Simulation summary

formula	symmetry	system	theory	average volume per atom [Å3/atom]
Ta2Nb3HfC6	P3m1	-	PBEsol	11.2
Cs2NaIrCl6	Fm-3m	[110] axis strained uniaxially by -0.8%	r2SCAN	27.3
Al2PSb	R3m	-	PET-OMAD-S+D3(BJ) (machine-learned potential)	23.8
Tl2Ga2S2TeSe	Pm	-	PBEsol0	25.1
BaLaCu2Zn2	P-3m1	-	BLYP	25.4
VSn2S6	R-3	-	HSE06+D3(BJ)	20.1
Pt2CuAl3	P-3m1	-	PBEsol	13.9
Mg2Sc2Rh3	R-3m	-	PET-MAD-S 1.6 (machine-learned potential)	17.8